Computed values

At the DFT-LDA level, AlAsPSc (P4̄m2) shows a hole eff. mass (directional harmonic avg.) of 0.799 mₑ.